Simulation summary

compound	space group	functional	result
Mg2Pd5Ag3Au2	Cm, No. 8	optB88-vdW	density of states N(E) averaged over approximately EF ± 0.4 eV 0.361 states/eV per atom
Ta3NiO8	Cm	DFT-PBEsol	density of states N(E) averaged over approximately EF ± 0.4 eV 0.281 states/eV per atom; spin polarization ratio near the Fermi energy -60.29 %; largest local spin magnetic moment μ_spin 1.434 μ_B